Simulation summary

With r2SCAN with half a core hole, we obtain for an O atom (neighbours Zn at 2.00 Å (which has 4 O), In at 2.14 Å (5 O), In at 2.15 Å (5 O), In at 2.36 Å (6 O)) in amorphous 4:1:1 indium-gallium-zinc oxide (defect-free quenched configuration #6, spectral broadening 1 eV, measured ZnO peak used as the energy calibration standard) (remark: not checked against measurements; a learned potential made the glass) an O K-edge σ_abs at peak 1 of 2 of 1.27 Mb and an oxygen K-edge photoabsorption cross section at peak 2 of 2 of 0.95 Mb.